Calculated properties

| Formula | Case | Theory | Remark | Result |
|---|---|---|---|---|
| two-atom system of uncharged Y and Cs in free space | lowest state found, E(AB) − E(A) − E(B) | scalar-relativistic Hartree-Fock | not checked against measurements | pair potential V(r) at r = 0.8 Å 644.2 eV; pair potential V(r) at r = 0.9 Å 420.0 eV; pair potential V(r) at r = 1 Å 286.6 eV; pair potential V(r) at r = 1.1 Å 200.6 eV; pair potential V(r) at r = 1.2 Å 142.2 eV; pair potential V(r) at r = 1.3 Å 101.7 eV |
| bare Si0.5Ge0.5(100), with buckled dimers (p(2×2)) | surface Ge atom (bonded to Si and 3 Ge; 1.5 Å below the surface's top heavy atom; one of 3 alike) | r²SCAN on r²SCAN+rVV10 geometries | one random arrangement of the alloy | Q_Bader of Ge (ground state) -0.14 e; Q_Bader of Ge (final state, incl. core-hole charge) -0.57 e |
| oxidative addition reaction Co(CO)3 + HCl → CoHCl(CO)3 in the gas phase | - | transition-state theory with Eckart tunneling on PW6B95-D3(BJ)//ωB97X-D3(BJ) | the same calculation in ωB97M-V missed its lab check on rates; overstated, as the saddle lies below the reactants; may be far slower at low pressure | log10(k∞/cm³ molecule⁻¹ s⁻¹) at 100 °C -11.7; log10(k∞/cm³ molecule⁻¹ s⁻¹) at 200 °C -11.7; log10(k∞/cm³ molecule⁻¹ s⁻¹) at 300 °C -11.6; log10(k∞/cm³ molecule⁻¹ s⁻¹) at 400 °C -11.6 |
| reactant complex of the gas-phase abstraction Ir(MeCp)(cod) + CH3 → Ir(cyclo[C(CH2)CHCHCHCH])(cod) + CH4 | doublet; cod: 1,5-cyclooctadiene | ωB97M-V//ωB97X-D3(BJ) | not checked against measurements | enthalpy relative to the separated reactants at 298 K -7.7 kJ mol⁻¹ |